DFT results

aluminum nitride, Mg(i), electrically neutral by hybrid DFT (HSE06) → distance from Mg to N (the nearest N) 1.98 Å, stretching force constant between Mg and N (the nearest N) 7.5 eV/Å², distance from Mg to N (the 2nd to 3rd nearest N) 2.19 Å, stretching force constant between Mg and N (the 2nd to 3rd nearest N) 0.7 eV/Å², distance from Mg to N (the 4th to 5th nearest N) 2.26 Å, stretching force constant between Mg and N (the 4th to 5th nearest N) 0.3 eV/Å²